Calculated properties

- aqueous cleavage of the Si-O bond of Si(OH)2-O in the ring Si(OH)2O(Si(OH)2O)3 (a cluster model of SiO2) by acid hydrolysis with H3O⁺, 3 extra explicit H2O, [etchant] = 1 M, associative pathway: LC-ωPBE-D3(BJ)/SMD//B3LYP-D4 (remark: this method missed its lab check; in ωB97M-V/SMD it lies below a neighboring minimum, so is no barrier from that side; probably too high, as the hydronium must stay beside the bond) first transition-state free energy referenced to the reactants at infinite separation (silicon–oxygen bond formation, 25 °C) 69.6 kJ/mol, ΔG of TS2 vs. separated reactants (H transfer, 25 °C) 79.0 kJ/mol
- aqueous SiHF2-GeH3 + HF reaction (Si–Ge cleavage, SiGe cluster model), 3 extra explicit H2O, [etchant] = 1 M, associative pathway: ωB97M-V/C-PCM//B3LYP-D4 (remark: this method missed its lab check; in ωB97M-V/SMD it lies below a neighboring minimum, so is no barrier from that side) Gibbs energy of activation for TS1 measured from the separated reactants (Si-F formation and H transfer, 25 °C) 31.7 kJ/mol